First-principles data

## a free-standing (-111) film of 8 cation layers cut from monoclinic (P21/c) Hf0.5Zr0.5O2, Hf and Zr in alternate planes, with 4 H2O taken up on each face per 44 Å² cell
r2SCAN+rVV10 results
remark: not checked against measurements; some molecules are loosely bound and turn easily; sensitive to the arrangement of H; the k-mesh can miss a band edge
electron affinity E_ea of the termination with the higher vacuum energy, using the bulk conduction band edge: 1.30 eV
electron affinity E_vac − E_C (bulk E_C, lower of the two faces' vacuum levels): 1.26 eV

## c-CeO₂(110) (fluorite, Fm-3m, free-standing slab, 8 cation layers), uncovered surfaces
r2SCAN+rVV10 results
remark: not checked against measurements; the k-mesh can miss a band edge
bulk-referenced electron affinity (average of the two surfaces): 3.32 eV

## M-phase (P21/c) HfO₂ (-101) film with 8 layers of metal ions and vacuum on both sides, pristine surfaces, 2D lattice optimized, areas of the initial as-cut cell
HSE06 on r2SCAN+rVV10 geometries results
remark: not checked against measurements; the k-mesh can miss a band edge
bulk-referenced electron affinity (average of the two surfaces): 2.17 eV

## free-standing (011) slab of polar orthorhombic (Pca21) ZrO₂ with 4 cation layers, polar c axis, F⁻ adsorption on the positive face and F-for-O substitution on the negative face, 1 of each per 38 Å² surface cell
HSE06 on r2SCAN+rVV10 geometries results
remark: not checked against measurements; the k-mesh can miss a band edge
bulk-referenced electron affinity (positive polarization face): 3.75 eV
E_vac − E_CBM(bulk) at the negative polar face: 1.83 eV